Compound; Symmetry; System; Method; Remark; Result; experiment
GeRu3Si2; P4/mmm, #123; -; GGA-PBEsol; -; enthalpy of formation -0.6 eV atom⁻¹; -
Ag2Al2Co; R3m, #160; (11-20) slab, 8.4 Å film; MACE-MPA-0 (machine-learned potential); -; surface energy σ 0.9 J/m2; -
silver aluminum diselenide; P42/m, #84; (101) slab, 17.2 Å film; HSE; -; VBM depth below vacuum 6.5 eV; -
CdMg2S2Se; Cmc21, #36; Mg-site Be (Be_Mg), 1 in 12; r²SCAN; -; substitution energy 1.3 eV; -
Pd5Al6; C2/m; neutral Pd vacancy (site 1 of 3), 33-atom cell; r²SCAN+D3(BJ)-ATM; -; electronic DOS in a window of about ±0.4 eV centered on the Fermi energy 0.283 states/eV per atom; -
Ga6N2PAs3; P1; S substituting for N (site 2 of 2), 1 in 4; SOGGA; -; electronic DOS in a window of about ±0.4 eV centered on the Fermi energy 0.105 states/eV per atom; -
AsCaMn2N; Cmcm, #63; neutral vacancy on the As sublattice (V_As), 30-atom cell; BEEF-vdW; -; "net μ_spin per cell 0.995 μ_B; maximum spin magnetic moment on a single atom 3.451 μ_B"; -
Au8Cu; I4/mmm, #139; neutral Cu antisite on the Au site (Cu_Au) (next to 10 Au and 2 Cu), 27-atom cell; GGA-PBEsol; -; electronic DOS in a window of about ±0.4 eV centered on the Fermi energy 0.277 states/eV per atom; -
NiAs-type magnesium telluride; -; Mg-site Y (Y_Mg), 1 in 18; revM11; doubtful: the k-mesh, or the interpolation on it, may be too coarse; calculated largest eigenvalue gap in the neighborhood of the Fermi level 2.713 eV; undoped MgTe (phase not stated): band gap = 3.5 eV (approximate)
PtSnTe; Pca21, #29; neutral Pt antisite on the Te site (Pt_Te), 24-atom cell, from the pure elements; AM05; doubtful: it includes the strain energy of another functional's geometry; E_f 2.1 eV; -
MgPt2Ta; P4/mmm, #123; (110) slab, 12.1 Å film; HSE; doubtful: it includes the strain energy of another functional's geometry; surface energy σ 2.1 J/m2; -
LaNb2O6; C2/m, #12; -; TM; -; electronic DOS in a window of about ±0.2 eV centered on the Fermi energy 0.100 states/eV per atom; -
Ga6Sr; P4/mmm, #123; neutral B interstitial defect (B_i), 28-atom cell, Ga-rich; DFT-LDA; doubtful: it includes the strain energy of another functional's geometry; E_f 3.1 eV; -
Bi2Br7Rb; P-1, #2; -; HSE; -; calculated minimum direct band gap 3.780 eV; -
BeCl3Tl; C2/m, #12; (110) slab, 20.4 Å film; HSE; -; calculated minimum direct band gap 5.388 eV; -
Al4Co2TaTi; P4mm, #99; Ta-site Zr (Zr_Ta), 1 in 4; vdW-DF3-opt1; -; electronic DOS in a window of about ±0.4 eV centered on the Fermi energy 0.745 states/eV per atom; -
Cd5HgSeTe5; P3m1; neutral Cd vacancy (site 5 of 5), 36-atom cell, from the pure elements; r²SCAN+rVV10; doubtful: it includes the strain energy of another functional's geometry; E_f 3.1 eV; -
K7LiO4; P-43m, #215; -; LAK; doubtful: it includes the strain energy of another functional's geometry; enthalpy of formation -1.2 eV atom⁻¹; -
BiIn2IrO8; Cmmm, #65; neutral vacancy on the O sublattice (V_O) (next to 1 Bi, 1 In and 1 Ir), 24-atom cell; r²SCAN+D3(BJ); not the ground state; "calculated largest eigenvalue gap in the neighborhood of the Fermi level 0.324 eV; calculated energy of the lowest unoccupied state relative to the highest occupied state 0.323 eV"; -
Al3CoRu2; P4/nmm, #129; (100) slab, 10.4 Å film; DFT-LDA; -; electronic DOS in a window of about ±0.2 eV centered on the Fermi energy 0.863 states/eV per atom; -
Ta7W5; Cmmm, #65; neutral W antisite on the Ta site (W_Ta) (next to 8 Ta), 24-atom cell; r²SCAN; -; electronic DOS in a window of about ±0.4 eV centered on the Fermi energy 0.762 states/eV per atom; -
Fe7InC2; Fm-3m; -; PBEsol+DMFT; -; calculated bandgap energy 0.0 eV; -
CFe2Ge2ScY; Cm, #8; -; PBEsol+DMFT; -; "largest local d moment surviving at long times in the paramagnet 0.190 μ_B; largest instantaneous d-shell magnetic moment 1.726 μ_B; quasiparticle mass enhancement 1/Z 1.214"; -
BBiCaS4; P-1, #2; neutral vacancy on the S sublattice (V_S) (site 1 of 3), 28-atom cell, from the pure elements; HSE06+D3(BJ); doubtful: it includes the strain energy of another functional's geometry; E_f 3.7 eV; -
As4Cd2SiSn; I-42m, #121; neutral vacancy on the Si sublattice (V_Si), 32-atom cell; GGA-PBEsol; -; electronic DOS in a window of about ±0.4 eV centered on the Fermi energy 0.347 states/eV per atom; -
BiSbSeTe2; -; Sb-site Ge (Ge_Sb) in a sheet, 1 in 7; WC; doubtful; workfunction 5.0 eV; -
PtZn7; Fm-3m, #225; -; HSE; -; B_0 106 GPa; -
C2Ge5Sn; Cm, #8; C-site B (B_C) (next to 4 Ge), 1 in 8; r²SCAN; -; substitution energy -1.3 eV; -
C3Si7; Cm, #8; Si-site Al (Al_Si) (site 4 of 7), 1 in 21; DFT-LDA; -; electronic DOS in a window of about ±0.4 eV centered on the Fermi energy 0.088 states/eV per atom; -
Ca2CuFeO3Se; P4/nmm, #129; -; GGA-PBEsol; -; total magnetic moment per atom 0.5 μ_B/atom; -
AlIn2MgSr; I-4m2, #119; neutral vacancy on the Al sublattice (V_Al), 25-atom cell, from the pure elements; HSE; doubtful: it includes the strain energy of another functional's geometry; E_f 1.5 eV; -
ClGdO3Se; Pnma, #62; -; GGA-PBEsol; -; maximum spin magnetic moment on a single atom 6.848 μ_B; -